Computed values

According to DFT-PBEsol, a substitutional Si impurity at the Al site in zinc-blende aluminum antimonide (q = -1, off-site relaxation to a geometry resembling Si_i + neighboring vacancy) (remark: from a small supercell, whose images affect the defect strongly) has an on-site force constant of Si (softest direction) of 3.8 eV/Å², an on-site force constant of Si (intermediate direction) of 7.7 eV/Å² and an on-site force constant of Si (stiffest direction) of 7.8 eV/Å².